## amorphous InGaZnO4, Zn atom (bonded to 4 O at 1.93 to 2.03 Å), sample 5, generated by quenching, no defect introduced
HSE06 on r2SCAN geometries results
remark: such values missed their lab check; a learned potential made the glass
⁶⁷Zn NMR quadrupolar coupling parameter C_Q: -21.8 MHz